Simulation summary

## 4H-SnS$_2$ (P6$_3$mc), I-on-S substitution (site 2 of 2), on 1 of 16 sublattice sites
r2SCAN+D3(BJ)-ATM results
substitution energy: 0.7 eV